PET-OMAD-S (machine-learned potential) predicts that W substituting for Mo (site 1 of 2) in ZrTaMo2S8 (Pmm2) (1 in 4) (remark: doubtful: it includes the strain energy of another functional's geometry) has a substitution energy of 0.12 eV.
mBEEF predicts that VGa2 (Fddd) has a density of states within about 0.4 eV of the Fermi level of 0.675 states/eV per atom.
DFT (PBEsol) gives a Pt atom occupying a Ru lattice site (Pt_Ru) (site 4 of 4) in ordered Ta0.75Nb0.25Ru (P4/mmm) (12.5% Pt substitution) a density of states within about 0.4 eV of the Fermi level of 0.866 states/eV per atom.
DFT-LDA predicts that MgCuAgGeO4 (I-4) has a formation energy of -1.56 eV per atom.
r2SCAN meta-GGA gives the (110) surface of La3ScZn4 (P4/mmm) (12.3 Å film) a mean distance to the nearest neighbour of 3.008 Å, a distance between the film's outermost nuclei of 10.51 Å and a shortest distance between two atoms of 2.756 Å.
DFT (PBEsol) gives BaMg6Ag2 (P4/mmm) a formation energy of -0.13 eV per atom.
DFT-LDA predicts that potassium hydrosulfide (KHS) (Pmc2_1) has a calculated widest gap near the Fermi level of 2.732 eV and a calculated gap between filled and empty levels of 2.732 eV.
r²SCAN+D3(BJ) predicts that a Sb atom occupying a Se lattice site (Sb_Se) in 1T-vanadium diselenide (P-3m1) (1 of 18 replaced) has a density of states within about 0.4 eV of the Fermi level of 0.587 states/eV per atom, a spin polarisation near the Fermi level of 64.92 %, a net spin moment of the cell of 9.966 μB and a largest spin moment on one atom of 1.476 μB.
r2SCAN meta-GGA gives Bi8S9O3 (P1) (remark: doubtful: it includes the strain energy of another functional's geometry) an energy of mixing from Bi2O3 and Bi2S3 in the P31c structure of 15.75 meV/atom.
HSE12 predicts that an isolated sheet of calcium hydride iodide (CaHI) has an ionization energy of 7.38 eV.
DFT (PBEsol) gives a (100) surface slab of CdCoOS (thickness ≈ 11 Å, indices referred to the ordered cell, Pb substituted for the outermost Cd) (remark: doubtful: the cells may differ in a second way, such as a distortion that only some of them made, so their differences needn't come from the stated change) a magnetic moment of 0.48 μB per atom.
DFT (PBEsol) predicts that the (100) surface of IrPtNi2Al4 (I4mm) (8.1 Å film) has a density of states within about 0.2 eV of the Fermi level of 0.388 states/eV per atom.
WC predicts that a (10-11) film of Y2C (about 9 Å thick, with Sc for the outermost Y) has a work function of 2.74 eV.
HSE12s gives an AgGa4Al3(010) slab (C2/m) (slab thickness = 4.3 Å) (remark: doubtful) a density of states within about 0.2 eV of the Fermi level of 0.335 states/eV per atom.
DFT (PBEsol) predicts that Ca2Mn2VO8 (C2) has a volume of 11.5 Å³ per atom.
DFT (PBEsol) predicts that ZrTaCo4 (F-43m) (remark: doubtful: the average over energy may be far from the value at the Fermi level itself, and can even change the other way) has a density of states within about 0.4 eV of the Fermi level of 1.334 states/eV per atom.
HSE06 hybrid DFT gives a Pt atom occupying a Hg lattice site (Pt_Hg) in wurtz-stannite Cu2HgSiS4 (1 of 4 replaced) a substitution energy of 1.36 eV.
HSE06 hybrid DFT predicts that neutral interstitial Sr (Sr_i) in Sr2IrNi (R3m) (supercell of 28 atoms) has a density of states within about 0.4 eV of the Fermi level of 0.551 states/eV per atom.
vdW-DF3-opt2 predicts that a neutral H interstitial in MgCd6ZnSe8 (I-4m2) (32-atom cell, from the pure elements) (remark: doubtful: it includes the strain energy of another functional's geometry) has a formation energy of 1.53 eV.
r²SCAN+SOC predicts that a neutral La vacancy in LaMnRuP2 (I-4m2) (25-atom cell) has a density of states within about 0.4 eV of the Fermi level of 0.716 states/eV per atom.
MACE-MPA-0 (machine-learned potential) predicts that HfMoN (P4/nmm) has a lowest optical phonon at the zone centre (negative if imaginary) of 116.4 cm⁻¹.
DFT (PBEsol) gives Zr2PdNi3In2 (P-4m2) a density of states within about 0.4 eV of the Fermi level of 0.702 states/eV per atom.
DFT (PBEsol) gives Mn5Fe5Ga2 (C2/m) (remark: doubtful) a bulk modulus of 197 GPa.
MACE-MPA-0 (machine-learned potential) gives an InAl4As3Sb2(010) slab (Imm2) (slab thickness = 8.4 Å) a surface energy of 0.51 J/m².